First-principles data

According to a mean-field microkinetic model on r2SCAN+rVV10//rev-vdW-DF2 (worse than guessing on published processes), thermal ALD of Mo on Mo(110) from MoO2(acac)2, then HI, then H2 (doses: 10 Pa for 2 s then 100 Pa for 10 s then 100 Pa for 10 s, with 5 s purges, acac: acetylacetonate) (remark: this model missed its lab check; the model has no sink for the precursor's carbon, so any that stays limits growth; no growth of Mo, with solid MoC favoured; that may be false, as this functional puts deposition too far uphill) has a net Mo loading per cycle at T = 200 °C of 0.00 atoms/nm² and a net Mo loading per cycle at T = 300 °C of 0.00 atoms/nm². At the a mean-field microkinetic model on optB88-vdW//rev-vdW-DF2 (worse than guessing on published processes) level, thermal atomic layer deposition of MoSi2 from MoO2Cl2 followed by Si3H8 on the Si-terminated (112) surface of tetragonal MoSi2 (doses: 10 Pa for 2 s then 100 Pa for 10 s, with 5 s purges) (remark: this model missed its lab check; some by-products' volatility is assumed; saturation is unsure, as dense layers rebuild the surface; no growth of MoSi2, with solid SiO2 favoured; that may be false, as this functional puts deposition too far uphill; not yet steady) shows a net Mo loading per cycle at T = 100 °C of 0.00 atoms/nm², a net Si loading per cycle at T = 100 °C of 0.00 atoms/nm², a net Mo loading per cycle at T = 200 °C of 0.019 atoms/nm² and a net Si loading per cycle at T = 200 °C of 0.039 atoms/nm².